{"compound": "dissociation of adsorbed CHC into adsorbed C2 and H on O-precovered Ru(0001) (3.9 O atoms per nm²)", "system": "simulation cell of 1.02 nm² in the surface plane", "method": "r2SCAN+rVV10//rev-vdW-DF2", "remark": "not checked against measurements", "reaction energy (each species adsorbed separately) [eV]": 0.71}
{"compound": "SiO2(101) (α-cristobalite, 4.9 single silanols/nm²)", "system": "loss peak (mostly the O-H stretch of hydrogen-bonded OH bonded to Si; the lower in wavenumber of 2 such) in the infrared difference spectrum (after less before, reacting groups only, field normal to the surface, 20 cm-1 line width) of the step Hf-O-H* + SiCl4 → Hf-O-SiCl3* + HCl (earlier: HfCl4 binds at O-H and loses Cl as HCl, then H2O replaces the grafted group's Cl with OH, releasing HCl (three times)), lateral cell size 1.6 nm²", "method": "r2SCAN+rVV10", "remark": "such values missed their lab check in r2SCAN+rVV10; the product may have lower forms", "harmonic wavenumber [cm-1]": 3331}
{"compound": "amorphous indium zinc oxide with an atomic In:Zn ratio of 1:1", "system": "O atom (bonded to 4 Zn; 2.60 Å from the defect) at an O vacancy holding two H (charge 0; as two H on metals; the missing O was bonded to 3 In and 1 Zn; nearest metals Zn at 1.9 Å, In at 2.1 Å, In at 2.2 Å, In at 2.7 Å and Zn at 3.2 Å)", "method": "LAK on r2SCAN geometries", "remark": "such values missed their lab check; a learned potential made the glass", "quadrupole coupling C_Q of ¹⁷O [MHz]": 2.02}
{"compound": "MgAu2Ga", "space_group": "P63/mmc", "system": "averaged over orientations, single crystal with fully diffuse surfaces", "method": "r2SCAN + spin-orbit coupling + a Boltzmann size-effect model", "remark": "not checked against measurements; its bulk resistivity comes from a calculation that missed its lab check", "thin-film resistivity at 295 K (5 nm thick) [μΩ cm]": 28.5, "thin-film resistivity at 295 K (10 nm thick) [μΩ cm]": 20.6, "thin-film resistivity at 295 K (20 nm thick) [μΩ cm]": 16.2, "thin-film resistivity at 295 K (50 nm thick) [μΩ cm]": 13.5}